SiO2 on Si0.75Ge0.25(110) strained to Si, Si dangling bond (backed by three Si, a centre of the Pb family) with added F (charge 0; 0.3 Å into the Si0.75Ge0.25 from the interface; nearest its centre are Si at 0.8 Å, F at 0.8 Å and Si at 2.7 Å) in a stack
functional: PBEsol on HSE06 geometries
remark: atoms' shifts narrowly missed their lab check; one small model of the interface
defect-induced initial-state ΔE_B(Si 2p) for one atom at a distance of 0.8 Å from the defect center: 0.78 eV
defect-induced ΔE_B(Si 2p) (initial state, averaged over 3 atoms 2.7 Å from the defect center): -0.03 eV
defect-induced initial-state ΔE_B(O 1s) for one atom at a distance of 3.4 Å from the defect center: 0.01 eV
initial-state O 1s core-electron binding energy shift (ΔCEBE) induced by the defect on one atom lying 3.5 Å from its centre, the lower in value of 2 classes at that radius: -0.05 eV
initial-state O 1s BE shift due to the defect for the atom with the higher of 2 distinct values 3.5 Å from its center: 0.01 eV
defect-induced ΔE_B(O 1s) (initial state, averaged over 2 atoms 3.6 Å from the defect center): -0.03 eV